Simulation summary

an isolated Co adatom on Ru(0001) with 25% Bi in the top layer was studied in transition-state theory on r2SCAN+rVV10 with PBEsol's prefactor (remark: not checked against measurements; the adatom is metastable, as it's lower once it enters or rearranges the surface; the slab's magnetism may be an artefact; the clean slab's structure differs between functionals; the added element's arrangement is assumed), where its surface-diffusion hop rate per path, lowest-barrier direction, 25 °C equals 0.13 s⁻¹, its surface-diffusion hop rate per path, lowest-barrier direction, 100 °C equals 71 s⁻¹, its surface-diffusion hop rate per path, lowest-barrier direction, 250 °C equals 93000 s⁻¹ and its surface-diffusion hop rate per path, lowest-barrier direction, 400 °C equals 5e+06 s⁻¹. Within transition-state theory on PBEsol, an isolated Pt adatom on Rh(110) (remark: the same calculation in r2SCAN+rVV10 missed its lab check on barriers) is found to have a surface-diffusion hop rate per path, lowest-barrier direction, 25 °C of 0.022 s⁻¹, a surface-diffusion hop rate per path, lowest-barrier direction, 100 °C of 13 s⁻¹, a surface-diffusion hop rate per path, lowest-barrier direction, 250 °C of 19000 s⁻¹ and a surface-diffusion hop rate per path, lowest-barrier direction, 400 °C of 1.1e+06 s⁻¹. a lone Ta atom adsorbed on Cu(100) with both in-plane lattice constants expanded by 1.5% was studied in transition-state theory on PBEsol with r2SCAN+rVV10's prefactor (remark: not checked against measurements; functionals disagree on its spin), where its surface-diffusion hop rate per path, lowest-barrier direction, 25 °C equals 0.045 s⁻¹, its surface-diffusion hop rate per path, lowest-barrier direction, 100 °C equals 26 s⁻¹, its surface-diffusion hop rate per path, lowest-barrier direction, 250 °C equals 35000 s⁻¹ and its surface-diffusion hop rate per path, lowest-barrier direction, 400 °C equals 1.9e+06 s⁻¹.